Calculated properties

1. gaseous AlMe2(SMe), name: (methanethiolato)dimethylaluminium: G0W0@ωB97X-D3(BJ)//ωB97X-D3(BJ) (remark: not checked against measurements) electron binding energy of occupied level 8, numbered downward from the highest with degenerate levels taken together 20.0 eV, electron binding energy of occupied level 9, numbered downward from the highest with degenerate levels taken together 22.0 eV, electron binding energy of occupied level 10, numbered downward from the highest with degenerate levels taken together 23.9 eV
2. gaseous AlH2(iBu), name: dihydrido(isobutyl)aluminium: G0W0@ωB97X-D3(BJ)//ωB97X-D3(BJ) (remark: not checked against measurements) electron binding energy of occupied level 8, numbered downward from the highest with degenerate levels taken together 15.0 eV, electron binding energy of occupied level 9, numbered downward from the highest with degenerate levels taken together 16.0 eV, electron binding energy of occupied level 10, numbered downward from the highest with degenerate levels taken together 18.6 eV, electron binding energy of occupied level 11, numbered downward from the highest with degenerate levels taken together 21.7 eV, electron binding energy of occupied level 12, numbered downward from the highest with degenerate levels taken together 22.4 eV, electron binding energy of occupied level 13, numbered downward from the highest with degenerate levels taken together 25.3 eV